{"compound": "Ag3Tl3TeSe5", "space_group": "Cm", "method": "DFT-LDA", "remark": "doubtful: it includes the strain energy of another functional's geometry", "mixing energy relative to AgTlSe2 and AgTlTe2 in the R-3m structure [meV per atom]": 2.907}
{"compound": "Ag3Tl3Te4Se2", "space_group": "C2/m", "method": "DFT-LDA", "remark": "doubtful: it includes the strain energy of another functional's geometry", "mixing energy relative to AgTlSe2 and AgTlTe2 in the R-3m structure [meV per atom]": 5.806}